Formula  Case  Method  Remark  ν̃_harm [1/cm]
hydroxylated α-cristobalite SiO2(101) (single silanols, 4.9 OH/nm²)  band of the bend of NH bonded to C and Hf (mixed with the rock of CH3 bonded to N; the higher in wavenumber of 2 such; one mode per cell) at the reacting site after the step O-HfCl3* + MeNH2 → O-HfCl2(NHMe)* + HCl (earlier: HfCl4 binds at O-H and loses Cl as HCl), 1.6 nm² cell  DFT (PBEsol)  such values missed their lab check in r2SCAN+rVV10; another conformer than in r2SCAN+rVV10; the product may have lower forms  1297